First-principles data

[SevenNet-0 (machine-learned potential)] orthorhombic CoTi₂P (Amm2): bulk modulus B = 177 GPa
[MACE-MPA-0 (machine-learned potential)] hexagonal Al₂Cu₄HfSr (P6̄m2): bulk modulus B = 68 GPa